First-principles data

Cu7GaSi2 (space group I4/mmm, tetragonal) | DFT-r2SCAN | DOS at EF: 0.27 per eV per atom
La2Cu3Si3 (space group Amm2) | DFT-r2SCAN | DOS at EF: 0.35 per eV per atom
Sn3SbAs4 (space group Cmmm, orthorhombic) | DFT-r2SCAN | DOS at EF: 0.37 per eV per atom
CaSn (space group I4/mmm, tetragonal) | DFT-r2SCAN | DOS at EF: 0.34 per eV per atom
Sr2Ti2O5 (space group C2/m, monoclinic) | r2SCAN+U | DOS at EF: 0.11 per eV per atom
Hf5TiZn4 (space group P4/mmm, tetragonal) | DFT-r2SCAN | DOS at EF: 0.57 per eV per atom
Zr12In3Al (space group P4/mmm, tetragonal) | DFT-r2SCAN | DOS at EF: 0.70 per eV per atom
TaNiZn (space group Pmma, orthorhombic) | DFT-r2SCAN | DOS at EF: 0.44 per eV per atom
NiIrGe2 (space group Pmn21, orthorhombic) | DFT-r2SCAN | DOS at EF: 0.16 per eV per atom
ZrIrPtIn (space group I-4m2, tetragonal) | DFT-r2SCAN | DOS at EF: 0.11 per eV per atom
SrLa2Pt2 (space group P4/mbm, tetragonal) | DFT-r2SCAN | DOS at EF: 0.80 per eV per atom
La2Ni15Cu2 (space group R-3m, rhombohedral) | DFT-r2SCAN | DOS at EF: 1.00 per eV per atom
CsTaNiS3 (space group P21/m) | DFT-r2SCAN | DOS at EF: 0.081 per eV per atom
Th2Zn17-type Pr2Fe17 | DFT-r2SCAN | DOS at EF: 0.68 per eV per atom
FeCo5Ge3 (space group P63/mcm, hexagonal) | DFT-r2SCAN | DOS at EF: 0.48 per eV per atom
CaScMgIn (space group F-43m, cubic) | DFT-r2SCAN | DOS at EF: 0.52 per eV per atom